Simulation summary

formula  space group  theory  compression modulus [GPa]
Mg6In8Ga  R-3  GGA-PBEsol  43
CoNiAu2Sn8  I4/mmm  HSE06 hybrid DFT  85
Hf3NbAl2C2  P3m1  GGA-PBEsol  154
Cs2CuAs  Cmcm  GGA-PBEsol  18
MoTlOCl4  C2  rVV10  21
TiTa2Mo6  P-31m  EAM (force field)  223
Zr2Fe8Si3Ge  Amm2  MACE-MPA-0 (machine-learned potential)  164
Ac  Fm-3m  MACE-MPA-0 (machine-learned potential)  32